Simulation summary

| compound | space group | case | theory | remark | lowest optical phonon frequency at Γ (imaginary shown as negative) [cm^-1] |
|---|---|---|---|---|---|
| ZnFeP2O7 | P1 | - | r2SCAN | - | 67.59 |
| ZnLiPO4 | I-4 | - | PBEsol+U | - | 174.2 |
| Pb3SnSeTe3 | P4/mmm | +2% biaxial strain in the (001) plane | r2SCAN | - | -65.98 |
| CdCu2SiSSe3 | Cm | -0.8% uniaxial deformation along [100] | PBEsol | - | 46.54 |
| ErSeF | P4/nmm | - | SevenNet-0 (machine-learned potential) | - | 58.31 |
| In4AuPd2 | C2/m | - | MACE-MPA-0 (machine-learned potential) | - | 52.15 |
| RbCl2 | C2/m | - | PET-OMAD-S (machine-learned potential) | - | 29.87 |
| W2Ge3 | I4/mmm | - | PBEsol | - | 90.50 |
| N2S3O2 | C2/c | - | PET-OMat-S+D3(BJ) (machine-learned potential) | doubtful: it relaxed to a cell whose proportions differ from the given one's by over 8% | 50.57 |
| AlB2-type CrB2 | - | (11-20)-plane biaxial strain: +2.25% | SOGGA | - | 401.2 |
| SiSSe | Ima2 | external pressure of 2 GPa | rVV10 | - | 88.40 |
| WPt2 | Immm | at 4 GPa | HSE06 | - | 117.1 |
| Tl2CdF4 | I4/mmm | - | HSEsol | - | -45.51 |
| ordered Mg0.5Zn0.5S0.75Te0.25 | R3m | under biaxial strain of +1.5% in the (0001) plane, other dimensions fixed | SevenNet-l3i5 (machine-learned potential) | - | 36.98 |
| Ni7Ge | Fm-3m | (001)-plane biaxial strain: +3.6% | r2SCAN | - | 93.09 |
| Ca2PtNiGe2 | P-4m2 | - | PET-OMat-S (machine-learned potential) | - | 60.89 |